First-principles data

| Compound | Symmetry | System | Theory | Result |
|---|---|---|---|---|
| chalcopyrite CuAlS2 | I-42d | Cu migration by the vacancy mechanism, charge: 1, path: the easiest | HSE06 on a learned potential's paths | migration barrier 0.86 eV |
| AgSnF5 | C2/c | (100) surface, F termination above F and AgSnF | r2SCAN | surface energy 0.22 J/m2 |